Calculated properties

scalar-relativistic r2SCAN predicts that an isolated system of one neutral aluminum atom and one neutral gallium atom (spin-polarized (unrestricted), lowest state found) has a net number of unpaired electrons at 1.1 Å of 2, a net number of unpaired electrons at 1.2 Å of 2, a net number of unpaired electrons at 1.3 Å of 2, a net number of unpaired electrons at 1.4 Å of 2, a net number of unpaired electrons at 1.5 Å of 2 and a net number of unpaired electrons at 1.6 Å of 2. HSE06+rVV10 on r2SCAN+rVV10 geometries gives one Pd adatom on free-standing monolayer 1H-MoS2 carrying a columnar O double substitution of S (remark: not checked against measurements) an E_b for penetration through the sheet, from the landing site of 4.85 eV.